| crystal | symmetry | system | method | remark | result |
|---|---|---|---|---|---|
| YNbN2S(11-20) surface | P-6m2 | 3.6 Å film | DFT-PBEsol | - | mean nearest-neighbor separation 2.086 Å; distance between the top and bottom atomic planes of the slab 5.021 Å; shortest nearest-neighbor distance 1.859 Å |
| PdPtTe2Se2 | P3m1 | neutral vacant Se site (Va_Se) (next to 3 Pt), 24-atom cell | DFT-PBEsol | - | average outward displacement of the defect's nearest neighbors 0.068 Å; maximum host-atom displacement 0.158 Å |
| FePdNi(010) surface | Imm2 | 5.3 Å film | DFT-PBEsol | - | mean nearest-neighbor separation 2.479 Å; distance between the top and bottom atomic planes of the slab 3.648 Å; shortest nearest-neighbor distance 2.440 Å |
| ordered Mg0.5Zn0.125Cd0.375Te | R3m | - | PBE+D4 | - | E_f -0.65 eV per atom |
| CoPdSi2(001) surface | P21 | 4.6 Å film | DFT (LDA) | doubtful: it includes the strain energy of another functional's geometry | surface energy σ 1.48 J/m² |
| Au5CuSn6 | P-3m1 | - | DFT-PBE | - | cell length a 4.377 Å; lattice parameter c 16.63 Å |
| ordered NaTa0.5Nb0.5O3 | R-3 | neutral Na-on-Nb antisite (Na_Nb), 40-atom cell | DFT-PBEsol | - | average outward displacement of the defect's nearest neighbors 0.148 Å; maximum host-atom displacement 0.359 Å |
| selenium (Se) | P3121 | neutral interstitial H (H_i), 27-atom cell, from the pure elements | PBE+D3(BJ) | - | E_f 0.75 eV |